Calculated properties

Q: What does r²SCAN give for a Si dangling bond (backed by three Si, a model of the Pb1 centre) with added H near the interface of nitrided-SiO2/Si(001) (0.6 Å into the Si from interface 2) (remark: one site in one model; this method missed its lab check)?
A: The Si–H separation at charge state 0 is 1.487 Å, the ν̃_harm(Si-H), charge state 0 is 2194 cm⁻¹, the anharmonic Si-H stretch vibration wavenumber, q = 0 is 2126 cm⁻¹, the harmonic Si–D stretching frequency, charge state 0 is 1579 cm⁻¹ and the anharmonic Si-D LVM wavenumber, q = 0 is 1543 cm⁻¹.

Task: estimate the r²SCAN molecular dynamics result for the recoil ejection of OH from the surface of amorphous Si2N2O with 1.7 NH2, 3.4 OH and 3.4 NH per nm² (kick along the outward normal to the group OH as a whole, which has 1 O-Si bond to the surface and whose O lies 1.02 Å below the highest atom, 1.18 nm² cell at 0 K, one trajectory after a recoil of 7.624 eV) (remark: a learned potential made the glass).
Answer: max atomic displacement (slab atoms, at the time of OH escape) 0.55 Å

Q: What does RPBE//rev-vdW-DF2 give for the elementary step CHCCHCCH* + * → CHCCH* + CHC* on Mo(321)?
A: The activation energy from the adsorbed reactant is 1.02 eV.

Task: estimate the harmonic transition-state theory on RPBE//rev-vdW-DF2 result for SiF3CH3(ads) → CH3(ads) + SiF3(ads) on mixed-terminated (Ni/Si) NiSi(111).
Answer: log10 of the backward rate constant in site⁻¹ s⁻¹ at 300 °C and unit coverages -11.2 and log10 of the probability of reaction per surface impingement from the gas at 300 °C -21.5

Task: estimate the r²SCAN ΔSCF on r²SCAN+rVV10 geometries result for an N atom (bonded to 2 C and Si, and to Si of the surface) of intact adsorbed SiMe3(NMe2) on (101)-oriented α-cristobalite SiO2 with 4.9 × 10¹⁴ surface F atoms/cm² (coverage 0.61 per nm²) (remark: its lab check passed, but had no case like this).
Answer: N 1s XPS binding energy referred to the vacuum level of the surface before adsorption and calibrated to a single measured peak 405.80 eV

Task: estimate the r²SCAN+rVV10 result for Si_P in free-standing monolayer phosphorene (remark: depends on the cell's size; such values missed their lab check).
Answer: donor level (0/+1) above E_v -0.30 eV, donor level (0/+1) below E_c 1.33 eV and absolute (+1/0) transition level (vacuum level = 0) -5.49 eV

Task: estimate the r²SCAN result for C on Si's site near the interface of SiO2 on the polar faces of 4H-SiC (5.8 Å into the 4H-SiC from interface 1, the Si face, (0001), of 4H-SiC against SiO2) (remark: one site in one model; one charge is only metastable; the same calculation in HSE06 missed its lab check).
Answer: +1/0 CTL referenced to the 4H-SiC VBM -0.37 eV

Q: What does LAK on r²SCAN geometries give for a Zn atom (bonded to 4 O; 2.90 Å from the defect) at an O vacancy holding one H (charge +1; as H on metal; the missing O was bonded to 2 In and 1 Zn; nearest metals In at 2.0 Å, In at 2.1 Å, Zn at 2.2 Å, Zn at 3.1 Å and Ga at 3.2 Å) in a-InGaZnO4 (low density, 5.24 g/cc) (remark: such values missed their lab check; a learned potential made the glass)?
A: The ⁶⁷Zn quadrupolar coupling constant C_Q is 26.7 MHz.